Compound; Case; Theory; Remark; Result
initially bare α-MoO3(010), after replacing 5.4 O per nm² by 2 F each; 1.29 nm² cell; r2SCAN+rVV10; "a rebuilt layer, which a real surface needn't reach; the slab may be too thin"; vacuum level offset between the modified and unmodified surfaces (modified minus unmodified), referenced to the bulk-like region of the slab 0.03 eV
Cu(OH)⁺ + Cl + 2e⁻ channel in electron ionization of gaseous CuCl(OH); -; B2GP-PLYP-D3(BJ)//ωB97X-D3(BJ); not checked against measurements; thermodynamic energy threshold E_thr at 0 K 11.79 eV
tetragonal (P42/nmc) phase of HfO2 with cation-site Y on 12.5% of cation sites and anion-site F on 6.25% of anion sites; 0 GPa, Hf28Y4O60F4 quasirandom supercell, single configuration; HSE06 on r2SCAN+rVV10 geometries; "the same calculation in r2SCAN+rVV10 missed its lab check; the tetragonal cell is distorted, and is tetragonal only on average"; total energy relative to the ferroelectric orthorhombic phase (Pca21) 32.4 meV per formula unit
Σ51 (551)[1-10] symmetric tilt grain boundary in CsCl-type IrAl; -; DFT-r2SCAN; not checked against measurements; W_sep (work of separation) 3.14 J/m^2
cyclo[C(C(CH3)2)CHCHC(CH2)CHCH]* on Ru(0001); -; RPBE//rev-vdW-DF2; the same calculation in rev-vdW-DF2 missed its lab check on binding energies; "harmonic Gibbs free energy of adsorption at 10 Pa and 200 °C -0.03 eV; harmonic Gibbs free energy of adsorption at 10 Pa and 300 °C 0.30 eV; harmonic Gibbs free energy of adsorption at 10 Pa and 400 °C 0.63 eV"
the reaction BC* → B* + C* on Si-terminated TaSi2(10-12); -; rev-vdW-DF2; -; "breaking B-C bond distance at the TS 2.15 Å; imaginary frequency of the transition state (magnitude, rigid slab) 184 cm^-1; net QTAIM charge on the adsorbate in the transition state -3.07 e; E_ZPE(TS) − E_ZPE(IS) -0.04 eV"
interstitial H in amorphous Ga-Zn oxide (Ga:Zn = 5:1); charge -1, as a hydroxyl whose O is bonded to Ga at 1.88 Å, Ga at 2.09 Å, with the next O 2.52 Å from H; DFT-r2SCAN; "a learned potential made the glass; this method's wavenumbers just missed their lab check"; "O-H stretching frequency in the harmonic approximation 3157 cm^-1; O–H distance 0.990 Å; QTAIM charge of H 0.53 e"
pristine CoSi2(111) terminated by a complete Si–Co–Si triple layer; "surface Si atom (bonded to 3 Co and 3 Si, and to Ga of the adsorbate; level with the adsorbate-free surface's top heavy atom) beside reacted GaEt3 (split into C4H10Ga (on Co and Si) and C2H5 (on Si)), surface coverage 0.91 nm⁻²"; PBEsol ΔSCF on r2SCAN+rVV10 geometries; "its lab check passed, but had no case like this; other products may be lower"; "Si 2p3/2 core-level binding energy (CLBE, Fermi-level reference, aligned to one measured peak) 98.91 eV; binding energy offset of the silicon 2p3/2 photoemission peak from the substrate's own peak -0.67 eV"
non-crystalline SiO2 with 4.1 surface OH groups per square nanometer; "reaction C5H13O3Si* + H* → C5H14O3Si at a full inhibitor layer of trimethoxy(propyl)silane (bound by Si(nPr)(OMe)3 + H* → SiC5H13O2* + CH4O; 2.8 per nm²), surface cell area 1.45 nm²"; transition-state theory on HSE06-D3(BJ)//r2SCAN+rVV10; "r2SCAN+rVV10 missed its lab check on layers' densities and losses; a higher saddle may lie on the way; one patch of a glass that a learned potential made; the loss may only thin the layer; the slab has a lower form; with estimated vibrations"; "log10 of net reaction events per site per second at 150 °C, disregarding competing reactions -30.1; log10 of net reaction events per site per second at 250 °C, disregarding competing reactions -22.0; log10 of net reaction events per site per second at 350 °C, disregarding competing reactions -16.4; log10 of net reaction events per site per second at 450 °C, disregarding competing reactions -12.4"
V_O in amorphous In-Zn-O (In:Zn = 1:1 at. ratio); simulation cell of 162 atoms, sample ID 5; HISS + transition-state theory with r2SCAN prefactors; "a learned potential made the glass; not checked against measurements; the highest saddle's energy is only estimated; corrected for the glass's own relaxation"; "log10 of the defect diffusion coefficient in cm²/s for charge state +2 at 100 °C -19.3; log10 of the defect diffusion coefficient in cm²/s for charge state +2 at 200 °C -15.6; log10 of the defect diffusion coefficient in cm²/s for charge state +2 at 300 °C -13.3; log10 of the defect diffusion coefficient in cm²/s for charge state +2 at 400 °C -11.7"
splitting of Al(CH3)F* into co-products AlF* and CH3* on the (110) face of molybdenum; -; r2SCAN+rVV10//rev-vdW-DF2; "the same calculation in rev-vdW-DF2 missed its lab check; no saddle, as the path falls straight to the products; the top lies below the separated reactants or products"; activation energy along the proposed path, from the adsorbed reactant -0.05 eV
HfO2; recoiling O atom, monoclinic baddeleyite structure, axes a < b < c, β = 99°, bonded to 3 Hf, 192-atom cell at 0 K, kicked along [0.79 -1 0.68], 33° from pointing at a bonded neighbour, on a line that passes 1.0 Å from the O atom 2.6 Å ahead, one trajectory after a recoil of 29.7 eV; DFT-r2SCAN; not checked against measurements; excess energy of the relaxed damaged cell over the undamaged cell 5.11 eV